HISS predicts that the (100) surface of Y4CSn2 (space group I4/mmm) (4.7 Å film) has a calculated bandgap of 0.81 eV.
LDA gives the (001) surface of Au2Al (space group I41/amd) (5.7 Å film) (remark: doubtful) a vacuum work function of 4.64 eV.
HSE06 predicts that orthorhombic NbSn (010) (space group Cmcm) (10.2 Å slab) has a density of states within about 0.2 eV of the Fermi energy of 0.597 states/eV per atom.
r2SCAN+rVV10 predicts that Si substituting for Ge in ThFe2Ge2 (space group I4/mmm) (1 in 10) has a ΔE_sub of -0.54 eV.
HSE06 gives hexagonal Zr4AsN2S (space group P-6m2) a calculated bandgap of 0.00 eV.
r²SCAN predicts that hexagonal YCu3Ga2 (10-10) (space group P63/mmc) (7.1 Å slab) has a calculated bandgap of 0.00 eV.
MACE-MPA-0 (machine-learned potential) gives tetragonal TaFePt2 (space group I4/mmm) a lowest optical phonon frequency at Γ (imaginary shown as negative) of 110.6 1/cm.
PBEsol gives Zr at the Hf position (Zr_Hf) in rhombohedral HfTi3C3N (space group R3m) (1 out of 4) a density of states within about 0.4 eV of the Fermi energy of 0.200 states/eV per atom.